Task: estimate the TASK result for Si3GeO8 (space group C2).
Answer: calculated band gap 7.1 eV

Q: What does HSE12s give for SrCaNCl (space group P6_3mc)?
A: The calculated band gap is 3.4 eV.

Task: estimate the hybrid DFT (HSE06) result for the zirconium titanium silicide Zr3TiSi4 (space group Pm).
Answer: calculated band gap 0.0 eV

Task: estimate the hybrid DFT (HSE06) result for In3AlP2As2 (space group R3m) (on the lattice of Ga3AlP2As2).
Answer: calculated band gap 1.6 eV